DFT results

Crystal & Case & Functional & Remark & Result \\
\hline
amorphous SiO2 with 4.1 OH per nm² & reaction O-H* + MoCl5 → O-MoCl4* + HCl at a full inhibitor layer of pinacolborane (bound by HBpin + H* → BC6H12O2* + H2; 2.8 per nm²), 1.45 nm² cell, gas at 10 Pa & transition-state theory on r²SCAN+rVV10 & not checked against measurements; one patch of a glass that a learned potential made; the reference layer relaxed to a lower form; the slab has a lower form; with estimated vibrations & log10(r$_{net}$ / s⁻¹) per site at 250 °C, competing reactions neglected -16.2; log10(r$_{net}$ / s⁻¹) per site at 400 °C, competing reactions neglected -12.8; log10(r$_{net}$ / s⁻¹) per site at 550 °C, competing reactions neglected -10.5 \\
clean Cu(111) & reaction [C6H5N]H* + Hf(NO3)4 → [C6H5N]Hf(NO3)3* + HNO3 at a full inhibitor layer of aniline (bound by aniline → C6H6N* + ½ H2; 5.4 per nm²), surface cell area 1.48 nm², p = 10 Pa & transition-state theory on optB88-vdW//r²SCAN+rVV10 & not checked against measurements; a lower path may exist; from a constrained structure, not a true saddle; the final products' energy is unknown; with estimated vibrations & log10(r$_{net}$ / s⁻¹) per site at 150 °C, competing reactions neglected -90.6; log10(r$_{net}$ / s⁻¹) per site at 250 °C, competing reactions neglected -73.5; log10(r$_{net}$ / s⁻¹) per site at 350 °C, competing reactions neglected -61.8 \\
OH-terminated amorphous HfO$_{2}$ (6.7 OH nm⁻²) & reaction [C4H10O3P]H* + Hf(NEtMe)4 → [C4H10O3P]Hf(NEtMe)3* + HNEtMe (Hf(NEtMe)4 = tetrakis(ethylmethylamido)hafnium) at a full inhibitor layer of butylphosphonic acid (bound by BuPO3H2 + OH* → PC4H10O3* + H2O; 3.3 per nm²), surface cell area 1.19 nm², p = 10 Pa & transition-state theory on ωB97M-V//r²SCAN+rVV10 & not checked against measurements; from a constrained structure, not a true saddle; one patch of a glass that a learned potential made; with estimated vibrations & log10(r$_{net}$ / s⁻¹) per site at 150 °C, competing reactions neglected -3.6; log10(r$_{net}$ / s⁻¹) per site at 250 °C, competing reactions neglected -4.3; log10(r$_{net}$ / s⁻¹) per site at 350 °C, competing reactions neglected -4.7 \\
OH-terminated amorphous TiO$_{2}$ (4.1 OH nm⁻²) & reaction O-[C4H12NSi]* + Hf(NMe2)4 → O-Hf(NMe2)3* + [C4H12NSi]NMe2* (Hf(NMe2)4 = tetrakis(dimethylamido)hafnium) at a full inhibitor layer of bis(dimethylamino)dimethylsilane (bound by SiMe2(NMe2)2 + H* → SiC4H12N* + C2H7N; 2.0 per nm²), surface cell area 1.46 nm², p = 10 Pa & transition-state theory on rev-vdW-DF2//r²SCAN+rVV10 & not checked against measurements; from a constrained structure, not a true saddle; one patch of a glass that a learned potential made; the product can fall back, so it assumes a further step that takes 1 s; the true top may be higher; with estimated vibrations & log10(r$_{net}$ / s⁻¹) per site at 150 °C, competing reactions neglected -14.1; log10(r$_{net}$ / s⁻¹) per site at 250 °C, competing reactions neglected -15.1; log10(r$_{net}$ / s⁻¹) per site at 350 °C, competing reactions neglected -15.7 \\
bare W(110) & reaction Hf(OtBu)4 → Hf(OtBu)3* + OtBu* (Hf(OtBu)4 = tetrakis(tert-butoxo)hafnium) at a full inhibitor layer of ethanol (bound by EtOH → C2H5O* + ½ H2; 6.7 per nm²), 1.48 nm² cell, gas at 10 Pa & transition-state theory on rev-vdW-DF2//r²SCAN+rVV10 & not checked against measurements; from a constrained structure, not a true saddle; the final products' energy is unknown; with estimated vibrations & log10(r$_{net}$ / s⁻¹) per site at 150 °C, competing reactions neglected -85.8; log10(r$_{net}$ / s⁻¹) per site at 250 °C, competing reactions neglected -70.8; log10(r$_{net}$ / s⁻¹) per site at 350 °C, competing reactions neglected -60.6 \\
clean TiN(100) & reaction MoOF4 → MoOF3* + F* at a full inhibitor layer of acetylacetone (enol) (bound by Hacac → C5H7O2* + ½ H2; 3.4 per nm²), surface cell area 1.78 nm², p = 10 Pa & transition-state theory on r²SCAN+rVV10 & not checked against measurements; each molecule is taken to wait as the bound ion; its electronic state is in doubt; the adsorbed precursor is ionized, so this holds only at about one per cell; the product can fall back, so it assumes a further step that takes 1 s; with estimated vibrations & log10(r$_{net}$ / s⁻¹) per site at 250 °C, competing reactions neglected -4.8; log10(r$_{net}$ / s⁻¹) per site at 400 °C, competing reactions neglected -4.2; log10(r$_{net}$ / s⁻¹) per site at 550 °C, competing reactions neglected -5.1 \\
clean Ru(0001) & reaction RuCp2 → C10H9Ru* + H* (by C-H scission; RuCp2 = bis(cyclopentadienyl)ruthenium) at a full inhibitor layer of acetylacetone (enol) (bound by Hacac → C5H7O2* + ½ H2; 2.5 per nm²), surface cell area 1.57 nm², p = 10 Pa & transition-state theory on optB88-vdW//r²SCAN+rVV10 & not checked against measurements; assumes that the H is carried off; the inhibitors move aside, over an unknown barrier; with estimated vibrations & log10(r$_{net}$ / s⁻¹) per site at 150 °C, competing reactions neglected -5.2; log10(r$_{net}$ / s⁻¹) per site at 250 °C, competing reactions neglected -4.2; log10(r$_{net}$ / s⁻¹) per site at 350 °C, competing reactions neglected -3.6 \\
a-Si$_{3}$N$_{4}$ surface bearing 4.3 NH$_{2}$ groups and 4.3 NH groups per nm² & reaction N-H* + Si3H8 → N-SiH(SiH3)2* + H2, surface cell area 1.16 nm², p = 10 Pa & transition-state theory on r²SCAN+rVV10 & this method missed its lab check on sticking probabilities; a higher saddle may lie on the way; a lower path may exist; its edge-sharing tetrahedra may be unusually reactive; one patch of a glass that a learned potential made; the slab has a lower form; with estimated vibrations & log10(r$_{net}$ / s⁻¹) per site at 150 °C, competing reactions neglected -11.4; log10(r$_{net}$ / s⁻¹) per site at 250 °C, competing reactions neglected -9.6; log10(r$_{net}$ / s⁻¹) per site at 350 °C, competing reactions neglected -8.3; log10(r$_{net}$ / s⁻¹) per site at 450 °C, competing reactions neglected -7.4 \\